First-principles data

Compound	System	Method	Remark	Initial-state O 1s core-level shift (CLS) from the mean O binding energy in the defect-free film [eV]	Initial-state oxygen 1s core-electron binding energy minus that of the same atom without the defect [eV]
low-density a-InGaZnO4 model with ρ = 5.24 g·cm⁻³	O atom (bonded to 2 In and 1 Ga; to 1 In, 1 Ga and 1 Zn without the defect; 3.23 Å from the defect) at an O vacancy holding one H (charge +1; as H on metal; the missing O was bonded to 2 In and 2 Zn; nearest metals In at 2.2 Å, Zn at 2.3 Å, Zn at 3.2 Å, In at 3.3 Å and Ga at 3.5 Å)	DFT (r2SCAN)	not checked against measurements; a learned potential made the glass; includes a lasting rearrangement of the glass; without the cell's charged background, about 0.2 eV higher per unit of positive charge; with the core hole its sign may differ	0.06	0.02